Calculated properties

1. Co₃ZnSi₅(11-20) surface in P3m1, 3.8 Å thick film: WC (remark: doubtful: it includes the strain energy of another functional's geometry) surface energy 1.87 J/m²